DFT results

S dopant at an Ge lattice site, 1/2⟨110⟩{001} Lomer edge dislocation, in Ge (germanium) (space group Fd$\bar{3}$m, No. 227) (Burgers vector 1/2⟨110⟩, line along ⟨110⟩, glide plane (001), core structure: 5/7 ring, one defect per 16.1 Å of line) was studied in r²SCAN (remark: this method missed its lab check in Si; may be much too strong, as the cell's other dislocations add to the shear; the clean dislocation would itself be charged; the crystal between the cell's cores is strongly sheared), where its binding energy to the dislocation (positive if they attract, charge +2) equals 1.01 eV.

Within HSE06 on r2SCAN geometries, Na_i at the 90° Shockley partial in Si (silicon) (space group Fd$\bar{3}$m, No. 227) (Burgers vector 1/6⟨112⟩, line along ⟨110⟩, glide plane (111), core structure: glide set, with the double-period reconstruction, one defect per 15.4 Å of line) (remark: the same calculation in r2SCAN missed its lab check) is found to have a binding energy to the dislocation (positive if they attract, Fermi level 0.09 eV above the valence band) of 1.31 eV and a binding energy to the dislocation (positive if they attract, Fermi level 0.97 eV above the valence band) of 1.31 eV.

The V_Ga defect at the 30° Shockley partial with Sb core in GaSb (gallium antimonide) (space group F$\bar{4}$3m, No. 216) (Burgers vector 1/6⟨112⟩, line along ⟨110⟩, glide plane (111), core structure: glide set, with its core atoms paired along the line, one defect per 17.3 Å of line) was studied in HSE06 on r2SCAN geometries (remark: the same calculation in r2SCAN missed its lab check in Si; includes the potential of a charged line, which depends on the cell; an electronic state is unsure), where its binding energy to the dislocation (positive if they attract, Fermi level at mid-gap, charge -2 at the core and -3 in the bulk) equals 1.00 eV, its binding energy to the dislocation (positive if they attract, charge -1) equals 1.08 eV, its binding energy to the dislocation (positive if they attract, charge -2) equals 1.00 eV and its binding energy to the dislocation (positive if they attract, charge -3) equals 0.86 eV.

N_As at the Ga core of the 30° Shockley partial dislocation in GaAs (gallium arsenide) (space group F$\bar{4}$3m, No. 216) (Burgers vector 1/6⟨112⟩, line along ⟨110⟩, glide plane (111), core structure: glide set, with its core atoms paired along the line, one defect per 16.0 Å of line) was studied in HSE06 on r2SCAN geometries (remark: the same calculation in r2SCAN missed its lab check in Si), where its binding energy to the dislocation (positive if they attract, Fermi level 0.42 eV above the valence band) equals 0.52 eV and its binding energy to the dislocation (positive if they attract, Fermi level 1.27 eV above the valence band) equals 0.47 eV.

Within r2SCAN on PBEsol geometries, Ag-site Mg impurity at the edge dislocation (b = 1/2⟨110⟩) in Ag (silver) (space group Fm$\bar{3}$m, No. 225) (dislocation with b = 1/2⟨110⟩ lying along ⟨112⟩ in the (111) slip plane, defect–image distance 9.9 Å along the line) (remark: this method missed its lab check) is found to have a binding energy to the dislocation (positive if they attract) of 0.05 eV.

F_i at the 30° C-core Shockley partial in the basal plane of SiC (silicon carbide) (space group P6$_{3}$mc, No. 186) (4H polytype, Burgers vector 1/3⟨1-100⟩, line along ⟨11-20⟩, glide plane (0001), core structure: glide set, with its core atoms paired along the line, one defect per 12.3 Å of line) was studied in r²SCAN (remark: this method missed its lab check in Si), where its binding energy to the dislocation (positive if they attract, charge -1) equals 3.63 eV and its binding energy to the dislocation (positive if they attract, charge +1) equals 3.52 eV.

Interstitial Li at the In core of the perfect 60° dislocation in InP (space group F-43m) (Burgers vector 1/2⟨110⟩, line along ⟨110⟩, glide plane (111), core structure: glide set, with a 5/7 ring and a single period, one defect per 16.7 Å of line) was studied in HSE06 on r2SCAN geometries (remark: the same calculation in r2SCAN missed its lab check in Si; includes the potential of a charged line, which depends on the cell), where its binding energy to the dislocation (positive if they attract, Fermi level 0.24 eV above the valence band) equals -0.01 eV and its binding energy to the dislocation (positive if they attract, Fermi level 1.2 eV above the valence band) equals -0.01 eV.

Within HSE06 on r2SCAN geometries, H_i at the threading screw dislocation (b = c) in AlN (aluminum nitride) (space group P6$_{3}$mc, No. 186) ([0001] Burgers vector, [0001] line, energetically preferred core among those found, defect–defect distance along the line 10.0 Å) (remark: the same calculation in r2SCAN missed its lab check in Si) is found to have a binding energy to the dislocation (positive if they attract, Fermi level 1.8 eV above the valence band) of 2.36 eV and a binding energy to the dislocation (positive if they attract, Fermi level 3.94 eV above the valence band) of 2.47 eV.

Within HSE06 on r2SCAN geometries, the Al vacancy at the Al core of the 90° Shockley partial in AlAs (space group F-43m) (Burgers vector 1/6⟨112⟩, line along ⟨110⟩, glide plane (111), core structure: glide set, with the double-period reconstruction, one defect per 16.1 Å of line) (remark: the same calculation in r2SCAN missed its lab check in Si; includes the potential of a charged line, which depends on the cell) is found to have a binding energy to the dislocation (positive if they attract, Fermi level at mid-gap, charge +1 at the core and -2 in the bulk) of 3.57 eV, a binding energy to the dislocation (positive if they attract, charge +1) of 4.09 eV and a binding energy to the dislocation (positive if they attract, charge -1) of 2.26 eV.